CCSD(T)//ωB97X-D3(BJ) predicts that the gas-phase ion-pair dissociation e⁻ + MoClBr → MoBr⁺ + Cl⁻ + e⁻ (remark: not checked against measurements) has a thermodynamic energy threshold E_thr at 0 K of 8.46 eV.